{"compound": "Zr(CH3)2Cp adsorbed on Al-terminated D023-ZrAl3(110)", "method": "r2SCAN+rVV10//rev-vdW-DF2", "remark": "the same calculation in rev-vdW-DF2 missed its lab check", "formation energy referenced to solid Zr and gas-phase CH4 and H2 [eV]": 4.93}
{"compound": "monoclinic HfO2", "space_group": "P21/c", "system": "Mg on Hf's site next to Ta on Hf's site, charge -2, spin 1/2, about C1 symmetry, nucleus: Ta with 7 O at 1.98 to 2.25 Å, part of the defect and with the most spin", "method": "DD-PBE0 on HSE06 geometries", "remark": "transition-metal guests' couplings missed their lab check; the orbital term is left out, and may be large; the isotropic part lacks core polarization", "axial component b of the ¹⁸¹Ta hyperfine tensor (A∥ = A_iso + 2b) [MHz]": -69.6}
{"compound": "(101) surface of α-cristobalite SiO2 with 4.9 Q³ silanols per nm²", "system": "reaction O-H* + SiH2Me2 → O-SiHMe2* + H2 (first ligand exchange), simulation cell of area 1.63 nm²", "method": "RPBE//r2SCAN+rVV10", "remark": "not checked against measurements", "adsorption energy E_ads of the reactant (negative = exothermic) [eV]": 0.19, "reaction energy after byproduct desorption, relative to the separated reactants [eV]": -0.61, "energy of the adsorbed products relative to the separated reactants, prior to desorption [eV]": -0.58, "ΔE for desorption of the volatile product [eV]": -0.04}
{"compound": "(-111) surface of HfF4", "system": "reaction Hf(CH3)3* + F* + CH4(g) → Hf(CH3)4* + HF(g) at a top Hf atom (originally bonded to 6 F), cell area 1.78 nm²", "method": "rev-vdW-DF2//r2SCAN+rVV10", "remark": "not checked against measurements", "reaction energy of the ligand's uptake [eV]": 3.11}
{"compound": "amorphous In-Ga-Zn-O (In:Ga:Zn = 2:1:3)", "system": "O atom (bonded to 4 Zn; 3.07 Å from the defect) at an O vacancy holding two H (charge +2; as one H on metal and a hydroxyl; the missing O was bonded to 2 In and 2 Zn; nearest metals In at 2.1 Å, In at 2.2 Å, Zn at 2.6 Å, Zn at 3.1 Å and Zn at 3.2 Å)", "method": "r2SCAN", "remark": "not checked against measurements; a learned potential made the glass; without the cell's charged background, about 0.2 eV higher per unit of positive charge; with the core hole its sign may differ", "initial-state O 1s core-level shift (CLS) from the mean O binding energy in the defect-free film [eV]": 0.74, "initial-state contribution to the O 1s binding energy shift, referenced to the same atom with no defect present [eV]": 0.28}
{"compound": "a-ZrSiO4", "system": "reaction Si-O + NH3 → Si-NH2 + H-O of one molecule with one Si-O bond, for cleavage of an individual 1.64 Å Si–O bond chosen for a low-lying transition state, target Si bearing 4 O, departing O shared by 1 Si and 2 Zr at 100° and 137° to that bond", "method": "transition-state theory on r2SCAN+rVV10", "remark": "not checked against measurements; a learned potential made the glass; other bonds change too; the search is unsure in glasses with a metal; no tunnelling or back reaction", "log₁₀ k_eff (effective rate per bond in s⁻¹, equilibrium with 1 bar gas, 400 °C)": 3.2, "log₁₀ k_eff (effective rate per bond in s⁻¹, equilibrium with 1 bar gas, 900 °C)": 4.0}
{"compound": "a-In-Zn-O (cation ratio In:Zn = 1:3)", "system": "O atom (bonded to 2 In and 2 Zn; 2.68 Å from the defect) at an O vacancy holding one H (charge +1; as H on metal; the missing O was bonded to 1 In and 3 Zn; nearest metals Zn at 1.8 Å, In at 2.1 Å, Zn at 2.5 Å, Zn at 2.6 Å and Zn at 2.9 Å)", "method": "LAK on r2SCAN geometries", "remark": "such values missed their lab check; a learned potential made the glass", "C_Q (e²qQ/h) of ¹⁷O [MHz]": 3.68}
{"compound": "product-side complex on the gas-phase ligand-exchange pathway from MoF6 + GeH4 to MoHF5 + GeH3F", "system": "spin singlet", "method": "PW6B95-D3(BJ)//ωB97X-D3(BJ)", "remark": "not checked against measurements", "H − H(separated reactants) at 298 K [kJ mol⁻¹]": 22.1}
{"compound": "bare InP(110)", "system": "etch step *PH2 + *PH → *P + PH3(g) (PH3 forming from PH2 and a neighbouring PH; once the site has reacted with 3 HCl), 1.47 nm² cell", "method": "ωB97M-V//r2SCAN+rVV10", "remark": "not checked against measurements; a higher saddle may lie on the way; the initial surface may have a lower form; the reference surface relaxed to a lower form; the saddle covers only a later part of the step", "activation energy from the initial state [eV]": 0.84}
{"compound": "Cl on O's site in amorphous Ga2O3", "system": "at an O site originally bonded to Ga at 1.83 Å, Ga at 1.91 Å, Ga at 1.92 Å", "method": "HSE06 (relaxed in HSE06)", "remark": "a learned potential made the glass; not checked against measurements; one site in one model; may include the glass's own relaxation", "Fermi level, counted upwards from the conduction band minimum, at which the ion takes two electrons and parts into a neutral O vacancy and a distant ion (charge +1) [eV]": -0.28}
{"compound": "reaction Al(C2H5)2* → Al(C2H5)* + C2H5* on Al/Cu-terminated θ-CuAl2(101)", "method": "optB88-vdW//rev-vdW-DF2", "remark": "this method puts whole depositions too far uphill", "reaction energy for separately adsorbed reactants and products [eV]": -0.02}
{"compound": "HfZrO4", "space_group": "Pc", "system": "Si on Hf's site next to interstitial O, polar orthorhombic phase, Hf and Zr in alternate (001) planes, charge +2, at a 4-fold site of O, C1 symmetry, local vibrational mode: the 4th highest of 5, mainly a stretch of O-Si", "method": "r2SCAN", "remark": "its lab check passed, but had no case like this", "harmonic frequency ω [1/cm]": 874, "harmonic wavenumber for ²⁸Si → ³⁰Si isotopic substitution at the Si atom of the defect [1/cm]": 865, "¹⁸O-labelled mode wavenumber in the harmonic approximation (label replacing one ¹⁶O at 1.64 Å from the Si of the defect) [1/cm]": 852}
{"compound": "gas-phase abstraction Al(CH3CH(CH3)O)(CH3)2 + Br → Al(CH3CH(CH3)O)(CH2)(CH3) + HBr", "method": "ωB97X-D3(BJ)", "S(TS) − S(separated reactants) at 298 K and 1 bar on the doublet spin surface [J/(mol K)]": -122.2, "ZPE correction to the doublet barrier height measured from the isolated reactants [kJ mol⁻¹]": -15.1}
{"compound": "a-In-Zn-O (cation ratio In:Zn = 1:5)", "system": "O atom (bonded to 4 Zn; 3.41 Å from the defect) at an O vacancy (charge +2; the missing O was bonded to 4 Zn; nearest metals Zn at 1.7 Å, Zn at 2.4 Å, Zn at 2.7 Å, Zn at 2.9 Å and In at 3.1 Å)", "method": "r2SCAN", "remark": "such values missed their lab check; a learned potential made the glass; includes a lasting rearrangement of the glass", "C_Q (e²qQ/h) of ¹⁷O [MHz]": 2.86, "η (EFG)": 0.35}
{"compound": "TaSi2 (tantalum disilicide)", "space_group": "P6222", "system": "vacancy-mediated migration of Rh, substitutional on the Ta site, paired with V_Ta", "method": "optB86b-vdW on r2SCAN geometries", "remark": "not checked against measurements; an upper bound; a lower path may be missing; activation energies built on it missed their lab check", "migration barrier in all three dimensions [eV]": 5.28, "maximum saddle-point energy of the dopant-moving jumps, with the lowest dopant–vacancy pair as zero [eV]": 3.44}
{"compound": "MgZn3Se4", "space_group": "P-43m", "system": "Na_i center, atomically ordered alloy, growth limit most favourable to defect formation, sodium chemical potential of -1.14 eV measured from the element", "method": "r2SCAN with HSE06 band edges", "remark": "a lower state may be missing; not checked against measurements", "formation energy at the VBM for charge state +1 [eV]": -0.52, "formation energy at the VBM for charge state -1 [eV]": 5.41, "defect formation enthalpy with the Fermi energy at midgap [eV]": 0.80}
{"compound": "otherwise clean GaAs(110)", "system": "reaction AsH3(g) + Cl* → AsH2* + HCl(g) (exchange with a surface group; the molecule's H atom bonds to the surface group's Cl atom, and the rest of the molecule stays on the surface) at a surface Ga atom, a neighbouring As bears H, 1.35 nm² cell", "method": "ωB97M-V//r2SCAN+rVV10", "remark": "not checked against measurements; the barrier may be largely the molecule's release from another site", "activation energy with respect to the adsorbed reactant [eV]": 1.60, "ΔE‡ measured from the infinitely separated reactants [eV]": 0.70, "energy barrier of the reverse surface reaction, from adsorbed products [eV]": 0.11, "overall energy barrier including desorption (largest rise from any state to a later one) [eV]": 1.81}
{"compound": "single zirconium atom on the (211) face of tungsten", "method": "PBEsol", "shortest distance to an W atom at the most stable adsorption site [Å]": 2.70, "elevation above the unadsorbed surface's outermost atom at the energetically lowest site [Å]": 1.36, "Bader charge at the preferred adsorption site [e]": 0.85, "Hirshfeld spin moment (absolute value) of the adsorbed atom at its global-minimum adsorption site [μB]": 0.00}
{"compound": "bare Cu(111)", "system": "W atom (bonded to 5 Cl, and to 3 Cu of the surface) of intact adsorbed WCl5, coverage 1.14 per nm²", "method": "r2SCAN ΔSCF on r2SCAN+rVV10 geometries", "remark": "not checked against measurements; may be in another magnetic state; less sure for a transition metal in a compound", "XPS chemical shift of W 4f7/2 vs. W bonded to 6 F in WF6(g) (adsorbate-free surface work function added) [eV]": -9.69, "initial-state W 4f7/2 binding energy shift (vs. W bound to 6 F in gaseous WF6, work function of the adsorbate-free surface added) [eV]": -4.26, "final-state (FS) term of the W 4f7/2 CLS (ref. W bound to 6 F in WF6 gas, adsorbate-free surface WF added) [eV]": -5.43}
{"compound": "surface reaction cyclo[CCH2CH2CHCHCH2CHCH](ads) → cyclo[CCH2CH2CHCCH2CHCH](ads) + H(ads) on Rh(100)", "method": "r2SCAN+rVV10//rev-vdW-DF2", "remark": "the same calculation in rev-vdW-DF2 missed its lab check", "energy barrier for the surface reaction from the adsorbed initial state [eV]": 0.28}
{"compound": "unsaturated bond on a Ga atom bonded to three N atoms, close to the interface of SiO2 on the polar faces of Al0.25Ga0.75N", "system": "0.6 Å into the Al0.25Ga0.75N from interface 1, the metal face, (0001), of Al0.25Ga0.75N against SiO2, total charge 0, reaction: among the atoms of Ga-H + H2O, a step that breaks Ga-H and O-H and forms Ga-O and H-H", "method": "r2SCAN+rVV10 + transition-state theory with a kT/h prefactor", "remark": "one path at one site in one model; a more direct path may be much lower; not checked against measurements", "log₁₀ of the forward reaction rate (s⁻¹) including zero-point energy at 125 °C": 0.7, "log₁₀ of the forward reaction rate (s⁻¹) including zero-point energy at 400 °C": 5.9}
{"compound": "PH3* on Si-terminated Mo5Si3(110)", "method": "RPBE//rev-vdW-DF2", "remark": "the same calculation in rev-vdW-DF2 missed its lab check on binding energies", "Gibbs free energy change on adsorption (harmonic) at 200 °C and 10 Pa [eV]": 0.44, "Gibbs free energy change on adsorption (harmonic) at 300 °C and 10 Pa [eV]": 0.69, "Gibbs free energy change on adsorption (harmonic) at 400 °C and 10 Pa [eV]": 0.93}
{"compound": "the reaction 5 TiF4(g) + 32 SiHCl3(g) → Ti5Si3(s) + 9 SiCl4(g) + 20 SiCl3F(g) + 16 H2(g)", "method": "ωB97M(2) with measured sublimation enthalpies and rev-vdW-DF2's formation energy of the solid", "remark": "the same calculation in ωB97M-V missed its lab check", "heat of reaction at 298 K (ΔH) [eV]": -6.37}
{"compound": "zinc-blende ZnSe", "space_group": "F-43m", "system": "Li on Zn's site, charge -1", "method": "r2SCAN", "remark": "such values missed their lab check, which had only other elements", "initial-state Se 3d core-level binding-energy shift relative to the perfect crystal, averaged over 4 atoms 2.5 Å from the defect center [eV]": -0.82, "initial-state Zn 2p core-level binding-energy shift relative to the perfect crystal, averaged over 12 atoms 4.0 Å from the defect center [eV]": -0.39}